Computed values

1. BiLu<sub>2</sub>N (space group #129), at a pressure of 8 GPa: HSE06 calculated band-gap energy 0.00 eV
2. WSi<sub>8</sub> (tungsten silicide) (space group #139): HSEsol calculated band-gap energy 0.00 eV
3. TaSiGe (space group P3112), -2.4% uniaxial strain along [0001], other dimensions held: optB86b-vdW calculated band-gap energy 0.00 eV; vs measured: unstrained TaSiGe (phase not stated): band gap 0 eV (metallic, no gap)
4. tristrontium tungstate (Sr<sub>3</sub>WO<sub>6</sub>) (space group #12): r2SCAN calculated band-gap energy 3.35 eV